Computed values

| crystal | space group | functional | optical reflectivity R at 450 nm [%] | optical reflectivity R at 550 nm [%] | optical reflectivity R at 633 nm [%] | optical reflectivity R at 650 nm [%] |
|---|---|---|---|---|---|---|
| ZrIrIn | Pnma | r2SCAN | 51 | 48 | 52 | 53 |